DFT results

formula & space group & functional & shear modulus of elasticity [GPa] & Young's modulus (Y) [GPa] \\
\hline
BaSc6In7Te14 & R-3 & r²SCAN+rVV10 & 22 & 55 \\
K$_{2}$BaAu$_{4}$ & R$\bar{3}$m, #166 & r²SCAN+rVV10 & 6 & 15 \\
eta-Ti$_{3}$Cr$_{3}$O & - & PBEsol & 109 & 279 \\
Bi$_{4}$Fe$_{8}$O$_{19}$ & P2/m, #10 & r²SCAN+U & 50 & 128 \\
Rb$_{3}$Sc$_{8}$S$_{12}$ & P$\bar{3}$m1, #164 & r²SCAN+rVV10 & 36 & 90 \\
FeCoGe2 & P21 & r2SCAN & 84 & 211 \\
Bi$_{2}$Se$_{2}$S & R$\bar{3}$m, #166 & r²SCAN+rVV10 & 21 & 52 \\
Rb2SnO3 & Cmcm & r2SCAN & 18 & 48 \\
BaSc$_{6}$Se$_{9}$ & P$\bar{3}$1m, #162 & r2SCAN & 26 & 66 \\
Ca$_{5}$Ge$_{2}$Po$_{2}$ & Cmce, #64 & r2SCAN & 29 & 70 \\
AlHfTaN4 & P21/c & r2SCAN & 173 & 430 \\
Fe$_{2}$NiRhSbAs$_{7}$ & P1, #1 & r2SCAN & 86 & 209 \\
Ti$_{6}$Ga$_{2}$O & Fm$\bar{3}$m, #225 & r2SCAN & 60 & 159 \\
PdSn$_{2}$ & Pm$\bar{3}$m, #221 & r2SCAN & 23 & 62 \\
Ba$_{2}$Al$_{9}$ & Cmcm, #63 & r2SCAN & 32 & 81 \\
Sr$_{5}$Pt$_{2}$CuAgSb$_{4}$Cl$_{2}$ & P2/m, #10 & r²SCAN+rVV10 & 26 & 66 \\
Hf$_{2}$IrPdSnAs & R3m, #160 & r2SCAN & 64 & 169 \\
IrBe4Al & F-43m & r2SCAN & 183 & 417 \\
GeMoO$_{5}$ & P4/n, #85 & r²SCAN+U & 39 & 89 \\
NiPbBi$_{2}$ & Pnma, #62 & r2SCAN & 9 & 24 \\
LiZr$_{2}$Zn$_{3}$ & R$\bar{3}$m, #166 & r2SCAN & 50 & 128 \\
Ra2InSb2F & P42/mcm & r2SCAN & 18 & 45 \\
Ti3TaO3N & P-62m & r2SCAN & 154 & 382 \\
ScHfCN & P4/nmm, #129 & r2SCAN & 182 & 431 \\